First-principles data

Calculations on the product complex for the gas-phase protonolysis reaction Pt(CH2CHCH2)2 + HI → Pt(CH2CHCH2)I + CH3CHCH2 (singlet state) with ωB97X-D3(BJ) yield a r_Pt–C (bond cleaved in the reaction) of 2.18 angstrom, a Mayer bond order for the platinum–carbon bond that undergoes cleavage in the reaction of 1.07, a r_H–I (bond cleaved in the reaction) of 4.24 angstrom, a Mayer bond order for the hydrogen–iodine bond that undergoes cleavage in the reaction of 0.00, a Pt-I internuclear distance for the bond formed in going from reactants to products of 2.61 angstrom and a platinum-iodine bond order from Mayer analysis for the bond that the reaction forms of 0.76.
With ωB97X-D3(BJ), we obtain for the transition state of the gas-phase protolysis Pt(CH3)3Cp + HCOOH → Pt(HCOO)(CH3)3 + CpH (reaction path with 2S+1 = 1) a Pt-C distance (breaking bond) of 2.40 angstrom, a breaking-bond Pt-C MBO of 0.67, a H-O distance (breaking bond) of 1.25 angstrom, a breaking-bond H-O MBO of 0.42, a distance between the Pt and O atoms of the bond being made of 2.19 angstrom and a forming-bond Pt-O Mayer BO of 0.34.
Calculations on the gas-phase ligand exchange Pt(CH3)2(cod) + Zn(C2H5)2 → Pt(C2H5)(CH3)(cod) + Zn(C2H5)(CH3) (cod: 1,5-cyclooctadiene) with ωB97X-D3(BJ) yield a length of the newly formed Pt–C bond in the first product of 2.06 angstrom, a MBO of the newly formed Pt–C bond in product 1 of 0.90, a Hirshfeld atomic charge of platinum in product 1 of 0.36 e, a r_Zn–C (new bond in product 2) of 1.94 angstrom, a MBO of the newly formed Zn–C bond in product 2 of 1.01 and a Hirshfeld atomic charge of Zn in the second reaction product of 0.48 e.